| compound | space group | system | method | result |
|---|---|---|---|---|
| VRu$_{2}$Ge | No. 123 | - | r2SCAN | Neel temperature 100 K; mean field temperature 132 K; Curie Weiss temperature 33 K; magnon bandwidth 123 meV |
| AgPN$_{2}$ | No. 122 | - | r2SCAN | elastic constant (C11) 312 GPa; elastic constant (C12) 117 GPa; elastic constant (C13) 163 GPa; elastic constant (C33) 275 GPa; elastic constant (C44) 112 GPa; elastic constant (C66) 82.0 GPa |
| Ga$_{2}$Au$_{4}$Mg$_{2}$Ba$_{3}$ | No. 164 | - | r2SCAN | resistivity times mean free path along worst axis 25.2 ×10⁻¹⁶ Ω m² |
| GaGdRb$_{2}$Si$_{4}$O$_{12}$ | No. 15 | 155Gd nuclear gamma resonance (NGR) spectrum | r2SCAN | isomer shift against a source in SmPd3 (Gd) 0.55 mm/s; quadrupole coupling (Gd) 10.21 mm/s; field gradient Vzz (Gd) 23.2 ×10²¹ V/m²; field gradient's asymmetry (Gd) 0.41 |